First-principles data

Q: What does HISS give for O at an interstitial site in amorphous In-Ga-Zn oxide (In:Ga:Zn = 3:1:1 at. ratio) (site relaxing to a peroxide at q = 0, first O: d(O–In) = 2.23, 2.26 Å, second O: d(O–In) = 2.08 Å, d(O–Ga) = 2.14 Å) (remark: a learned potential made the glass; not checked against measurements, and a related check on crystals missed; a single hole may be bound too weakly; one site in one model)?
A: The (0/-) thermodynamic transition level below the conduction band edge is 0.07 eV, the (-/2-) thermodynamic transition level below the conduction band edge is 1.23 eV, the (0/-) thermodynamic transition level above the valence band edge is 3.23 eV and the (-/2-) thermodynamic transition level above the valence band edge is 2.07 eV.